| formula | space group | case | method | remark | binding energy of one added H atom [eV] | volume that one added H atom takes up [Å³] | change of the cell's net moment with one H atom added [μB] |
|---|---|---|---|---|---|---|---|
| TbTh2Al6 | P6/mmm | interstitial H | r²SCAN | 4f moments left out | 0.41 | -2.1 | 0.00 |